Calculated properties

[DFT (PBE)] rock-salt hafnium(IV) carbide [Fm-3m]: average volume per atom = 13 Å^3/atom
[DFT (PBE)] RbCs₅Br₆ [P2/m] (remark: doubtful): direction-averaged hole mass m_h (harmonic mean) = 1.416 m_0
[DFT (PBE)] TiZrBa₂O₆ [P4/mmm], -2% equibiaxial strain in (110): length of lattice vector a = 4.138 Å, c lattice constant = 8.070 Å, density = 6.128 g/cm^3, nearest-neighbor distance averaged over all atoms = 2.179 Å, shortest center-to-vertex distance in the Zr coordination polyhedron = 2.069 Å, distance from Zr to its farthest first-shell neighbor = 2.109 Å
[DFT (PBE)] Al₂Co₄NbTi [P-4m2], +1% equibiaxial strain in (001): average volume per atom = 13 Å^3/atom